Task: estimate the SevenNet-0 (machine-learned potential) result for the (110) face of Pb2SeO4F2 (No. 15) (8.7 Å film).
Answer: E_surf 0.2 J m-2